Relaxed structures from a DFT study of atomic H adsorbed on Al-terminated D023-ZrAl3(110)

They can include metastable forms and reference structures, such as a clean host or a free molecule. Learned potentials proposed many of the starting structures, and made any amorphous part.

A slab (Al66HZr18), relaxed in rev-vdW-DF2 with the first 48 atoms held:
85
Lattice="12.1265 0 0 -0.2084 12.1247 0 0 0 22.5" pbc="T T F"
Al 6.063 0 6
Al 0.993 1.01 6
Al 8.05 2.021 6
Al 2.979 3.031 6
Al 10.036 4.042 6
Al 4.966 5.052 6
Al -0.104 6.062 6
Al 6.952 7.073 6
Al 1.882 8.083 6
Al 8.938 9.094 6
Al 3.869 10.104 6
Al 10.925 11.114 6
Al 3.529 0.505 7.417
Zr 10.662 1.439 7.417
Zr 5.437 2.602 7.417
Al 0.444 3.537 7.417
Al 7.502 4.546 7.417
Zr 2.508 5.481 7.417
Zr 9.41 6.644 7.417
Al 4.416 7.579 7.417
Al 11.474 8.588 7.417
Zr 6.481 9.523 7.417
Zr 1.256 10.685 7.417
Al 8.389 11.62 7.417
Al 6.063 0 8.834
Al 0.993 1.01 8.834
Al 8.05 2.021 8.834
Al 2.979 3.031 8.834
Al 10.036 4.042 8.834
Al 4.966 5.052 8.834
Al -0.104 6.062 8.834
Al 6.952 7.073 8.834
Al 1.882 8.083 8.834
Al 8.938 9.094 8.834
Al 3.869 10.104 8.834
Al 10.925 11.114 8.834
Zr 3.451 0.581 10.25
Al 10.584 1.516 10.25
Al 5.515 2.525 10.25
Zr 0.522 3.46 10.25
Zr 7.423 4.623 10.25
Al 2.43 5.558 10.25
Al 9.488 6.567 10.25
Zr 4.495 7.502 10.25
Zr 11.396 8.665 10.25
Al 6.403 9.599 10.25
Al 1.334 10.608 10.25
Zr 8.467 11.543 10.25
Al 6.058 0.001 11.59
Al 8.049 2.02 11.586
Al 10.04 4.04 11.59
Al -0.104 6.057 11.59
Al 1.882 8.083 11.586
Al 3.867 10.108 11.59
Al 1.012 1.029 11.712
Al 2.961 3.012 11.712
Al 4.974 5.061 11.725
Al 6.938 7.059 11.722
Al 8.952 9.108 11.722
Al 10.916 11.106 11.725
Zr 10.66 1.451 13.055
Zr 5.439 2.59 13.054
Zr 2.497 5.483 13.055
Zr 9.421 6.632 13.055
Zr 6.47 9.534 13.055
Zr 1.268 10.683 13.055
Al 3.48 0.552 13.305
Al 0.492 3.489 13.306
Al 7.44 4.605 13.421
Al 4.476 7.518 13.421
Al 11.415 8.648 13.42
Al 8.451 11.562 13.42
Al 6.066 -0.001 14.247
Al 8.05 2.021 14.234
Al 10.033 4.042 14.247
Al -0.105 6.065 14.247
Al 1.882 8.083 14.234
Al 3.869 10.101 14.247
Al 6.945 7.065 14.537
Al 8.946 9.101 14.537
Al 0.968 0.985 14.553
Al 3.003 3.055 14.553
Al 4.978 5.065 14.551
Al 10.912 11.101 14.551
H 1.987 2.02 15.621

A slab (Al66HZr18), relaxed in rev-vdW-DF2 with the first 48 atoms held:
85
Lattice="12.1265 0 0 -0.2084 12.1247 0 0 0 22.5" pbc="T T F"
Al 6.063 0 6
Al 0.993 1.01 6
Al 8.05 2.021 6
Al 2.979 3.031 6
Al 10.036 4.042 6
Al 4.966 5.052 6
Al -0.104 6.062 6
Al 6.952 7.073 6
Al 1.882 8.083 6
Al 8.938 9.094 6
Al 3.869 10.104 6
Al 10.925 11.114 6
Al 3.529 0.505 7.417
Zr 10.662 1.439 7.417
Zr 5.437 2.602 7.417
Al 0.444 3.537 7.417
Al 7.502 4.546 7.417
Zr 2.508 5.481 7.417
Zr 9.41 6.644 7.417
Al 4.416 7.579 7.417
Al 11.474 8.588 7.417
Zr 6.481 9.523 7.417
Zr 1.256 10.685 7.417
Al 8.389 11.62 7.417
Al 6.063 0 8.834
Al 0.993 1.01 8.834
Al 8.05 2.021 8.834
Al 2.979 3.031 8.834
Al 10.036 4.042 8.834
Al 4.966 5.052 8.834
Al -0.104 6.062 8.834
Al 6.952 7.073 8.834
Al 1.882 8.083 8.834
Al 8.938 9.094 8.834
Al 3.869 10.104 8.834
Al 10.925 11.114 8.834
Zr 3.451 0.581 10.25
Al 10.584 1.516 10.25
Al 5.515 2.525 10.25
Zr 0.522 3.46 10.25
Zr 7.423 4.623 10.25
Al 2.43 5.558 10.25
Al 9.488 6.567 10.25
Zr 4.495 7.502 10.25
Zr 11.396 8.665 10.25
Al 6.403 9.599 10.25
Al 1.334 10.608 10.25
Zr 8.467 11.543 10.25
Al 6.064 0 11.587
Al 8.05 2.021 11.587
Al 10.047 4.045 11.591
Al -0.099 6.08 11.57
Al 1.864 8.077 11.57
Al 3.865 10.093 11.591
Al 1.007 1.026 11.721
Al 2.963 3.021 11.729
Al 4.975 5.069 11.729
Al 6.937 7.059 11.721
Al 8.957 9.104 11.723
Al 10.914 11.096 11.723
Zr 10.653 1.432 13.048
Zr 5.444 2.595 13.049
Zr 6.488 9.532 13.048
Zr 2.473 5.516 13.087
Zr 9.412 6.631 13.057
Zr 1.268 10.683 13.057
Al 3.464 0.581 13.418
Al 0.511 3.435 13.4
Al 7.424 4.61 13.418
Al 4.519 7.513 13.401
Al 11.434 8.627 13.403
Al 8.457 11.554 13.415
Al 6.074 0.01 14.237
Al 8.04 2.01 14.237
Al 9.992 3.988 14.241
Al 11.906 5.947 14.186
Al 1.995 8.202 14.186
Al 3.922 10.148 14.241
Al 1.003 1.014 14.553
Al 2.976 3.024 14.553
Al 4.973 5.055 14.553
Al 6.948 7.063 14.553
Al 8.962 9.106 14.551
Al 10.912 11.091 14.551
H 1.501 6.471 14.715

A slab (Al66HZr18), relaxed in rev-vdW-DF2 with the first 48 atoms held:
85
Lattice="12.1265 0 0 -0.2084 12.1247 0 0 0 22.5" pbc="T T F"
Al 6.063 0 6
Al 0.993 1.01 6
Al 8.05 2.021 6
Al 2.979 3.031 6
Al 10.036 4.042 6
Al 4.966 5.052 6
Al -0.104 6.062 6
Al 6.952 7.073 6
Al 1.882 8.083 6
Al 8.938 9.094 6
Al 3.869 10.104 6
Al 10.925 11.114 6
Al 3.529 0.505 7.417
Zr 10.662 1.439 7.417
Zr 5.437 2.602 7.417
Al 0.444 3.537 7.417
Al 7.502 4.546 7.417
Zr 2.508 5.481 7.417
Zr 9.41 6.644 7.417
Al 4.416 7.579 7.417
Al 11.474 8.588 7.417
Zr 6.481 9.523 7.417
Zr 1.256 10.685 7.417
Al 8.389 11.62 7.417
Al 6.063 0 8.834
Al 0.993 1.01 8.834
Al 8.05 2.021 8.834
Al 2.979 3.031 8.834
Al 10.036 4.042 8.834
Al 4.966 5.052 8.834
Al -0.104 6.062 8.834
Al 6.952 7.073 8.834
Al 1.882 8.083 8.834
Al 8.938 9.094 8.834
Al 3.869 10.104 8.834
Al 10.925 11.114 8.834
Zr 3.451 0.581 10.25
Al 10.584 1.516 10.25
Al 5.515 2.525 10.25
Zr 0.522 3.46 10.25
Zr 7.423 4.623 10.25
Al 2.43 5.558 10.25
Al 9.488 6.567 10.25
Zr 4.495 7.502 10.25
Zr 11.396 8.665 10.25
Al 6.403 9.599 10.25
Al 1.334 10.608 10.25
Zr 8.467 11.543 10.25
Al 6.06 0 11.584
Al 8.05 2.018 11.589
Al 10.039 4.04 11.587
Al -0.103 6.059 11.587
Al 1.885 8.083 11.589
Al 3.868 10.107 11.584
Al 1.005 1.024 11.72
Al 2.966 3.019 11.72
Al 4.98 5.065 11.72
Al 6.94 7.065 11.726
Al 8.946 9.106 11.726
Al 10.912 11.1 11.72
Zr 10.656 1.447 13.053
Zr 5.446 2.594 13.052
Zr 2.501 5.487 13.053
Zr 9.42 6.633 13.064
Zr 6.468 9.535 13.091
Zr 1.264 10.677 13.052
Al 3.464 0.568 13.421
Al 0.509 3.473 13.414
Al 7.466 4.562 13.352
Al 4.474 7.511 13.393
Al 11.457 8.623 13.353
Al 8.457 11.565 13.39
Al 6.063 0.016 14.236
Al 8.053 2.01 14.25
Al 10.045 4.034 14.245
Al -0.096 6.053 14.245
Al 1.893 8.08 14.25
Al 3.853 10.103 14.237
Al 0.998 1.017 14.544
Al 2.973 3.026 14.543
Al 4.986 5.062 14.544
Al 6.996 7.016 14.544
Al 8.993 9.051 14.543
Al 10.914 11.094 14.543
H 7.081 8.942 14.934

A slab (Al66HZr18), relaxed in rev-vdW-DF2 with the first 48 atoms held:
85
Lattice="12.1265 0 0 -0.2084 12.1247 0 0 0 22.5" pbc="T T F"
Al 6.063 0 6
Al 0.993 1.01 6
Al 8.05 2.021 6
Al 2.979 3.031 6
Al 10.036 4.042 6
Al 4.966 5.052 6
Al -0.104 6.062 6
Al 6.952 7.073 6
Al 1.882 8.083 6
Al 8.938 9.094 6
Al 3.869 10.104 6
Al 10.925 11.114 6
Al 3.529 0.505 7.417
Zr 10.662 1.439 7.417
Zr 5.437 2.602 7.417
Al 0.444 3.537 7.417
Al 7.502 4.546 7.417
Zr 2.508 5.481 7.417
Zr 9.41 6.644 7.417
Al 4.416 7.579 7.417
Al 11.474 8.588 7.417
Zr 6.481 9.523 7.417
Zr 1.256 10.685 7.417
Al 8.389 11.62 7.417
Al 6.063 0 8.834
Al 0.993 1.01 8.834
Al 8.05 2.021 8.834
Al 2.979 3.031 8.834
Al 10.036 4.042 8.834
Al 4.966 5.052 8.834
Al -0.104 6.062 8.834
Al 6.952 7.073 8.834
Al 1.882 8.083 8.834
Al 8.938 9.094 8.834
Al 3.869 10.104 8.834
Al 10.925 11.114 8.834
Zr 3.451 0.581 10.25
Al 10.584 1.516 10.25
Al 5.515 2.525 10.25
Zr 0.522 3.46 10.25
Zr 7.423 4.623 10.25
Al 2.43 5.558 10.25
Al 9.488 6.567 10.25
Zr 4.495 7.502 10.25
Zr 11.396 8.665 10.25
Al 6.403 9.599 10.25
Al 1.334 10.608 10.25
Zr 8.467 11.543 10.25
Al 6.061 0.001 11.589
Al 8.047 2.024 11.587
Al 10.033 4.044 11.587
Al -0.104 6.065 11.589
Al 1.886 8.083 11.583
Al 3.869 10.1 11.583
Al 1.006 1.018 11.727
Al 2.965 3.018 11.721
Al 4.979 5.065 11.72
Al 6.94 7.059 11.72
Al 8.951 9.109 11.72
Al 10.918 11.102 11.726
Zr 10.65 1.451 13.063
Zr 5.444 2.597 13.053
Zr 2.5 5.49 13.051
Zr 9.416 6.637 13.053
Zr 6.472 9.532 13.052
Zr 1.27 10.673 13.09
Al 3.471 0.573 13.39
Al 0.479 3.522 13.352
Al 7.435 4.611 13.414
Al 4.481 7.516 13.421
Al 11.404 8.646 13.396
Al 8.404 11.587 13.352
Al 8.041 2.031 14.245
Al 10.026 4.05 14.246
Al 12.019 6.074 14.25
Al 1.882 8.068 14.236
Al 3.884 10.106 14.236
Al 6.052 0.004 14.25
Al 0.949 1.067 14.544
Al 2.959 3.021 14.544
Al 4.972 5.058 14.543
Al 6.947 7.067 14.543
Al 8.946 9.115 14.544
Al 10.867 11.161 14.545
H 0.667 11.276 14.929

A slab (Al66HZr18), relaxed in rev-vdW-DF2 with the first 48 atoms held:
85
Lattice="12.1265 0 0 -0.2084 12.1247 0 0 0 22.5" pbc="T T F"
Al 6.063 0 6
Al 0.993 1.01 6
Al 8.05 2.021 6
Al 2.979 3.031 6
Al 10.036 4.042 6
Al 4.966 5.052 6
Al -0.104 6.062 6
Al 6.952 7.073 6
Al 1.882 8.083 6
Al 8.938 9.094 6
Al 3.869 10.104 6
Al 10.925 11.114 6
Al 3.529 0.505 7.417
Zr 10.662 1.439 7.417
Zr 5.437 2.602 7.417
Al 0.444 3.537 7.417
Al 7.502 4.546 7.417
Zr 2.508 5.481 7.417
Zr 9.41 6.644 7.417
Al 4.416 7.579 7.417
Al 11.474 8.588 7.417
Zr 6.481 9.523 7.417
Zr 1.256 10.685 7.417
Al 8.389 11.62 7.417
Al 6.063 0 8.834
Al 0.993 1.01 8.834
Al 8.05 2.021 8.834
Al 2.979 3.031 8.834
Al 10.036 4.042 8.834
Al 4.966 5.052 8.834
Al -0.104 6.062 8.834
Al 6.952 7.073 8.834
Al 1.882 8.083 8.834
Al 8.938 9.094 8.834
Al 3.869 10.104 8.834
Al 10.925 11.114 8.834
Zr 3.451 0.581 10.25
Al 10.584 1.516 10.25
Al 5.515 2.525 10.25
Zr 0.522 3.46 10.25
Zr 7.423 4.623 10.25
Al 2.43 5.558 10.25
Al 9.488 6.567 10.25
Zr 4.495 7.502 10.25
Zr 11.396 8.665 10.25
Al 6.403 9.599 10.25
Al 1.334 10.608 10.25
Zr 8.467 11.543 10.25
Al 8.048 2.024 11.584
Al 10.031 4.043 11.584
Al -0.104 6.06 11.589
Al 1.886 8.08 11.587
Al 3.871 10.1 11.587
Al 5.857 12.123 11.59
Al 1.001 1.023 11.726
Al 2.966 3.017 11.72
Al 4.978 5.066 11.719
Al 6.939 7.06 11.72
Al 8.953 9.107 11.72
Al 10.913 11.107 11.724
Zr 10.647 1.453 13.089
Zr 5.445 2.594 13.051
Zr 2.503 5.488 13.053
Zr 9.419 6.636 13.051
Zr 6.474 9.529 13.054
Zr 1.268 10.673 13.062
Al 3.512 0.54 13.354
Al 0.512 3.48 13.39
Al 7.437 4.61 13.421
Al 4.483 7.513 13.414
Al 11.44 8.603 13.352
Al 8.446 11.553 13.391
Al 8.033 2.022 14.237
Al 10.037 4.058 14.237
Al -0.101 6.051 14.25
Al 1.892 8.075 14.245
Al 3.876 10.094 14.245
Al 5.865 12.123 14.25
Al 1.049 0.965 14.54
Al 2.969 3.01 14.543
Al 4.971 5.057 14.543
Al 6.947 7.068 14.544
Al 8.959 9.103 14.545
Al 10.973 11.062 14.541
H 11.252 0.849 14.928
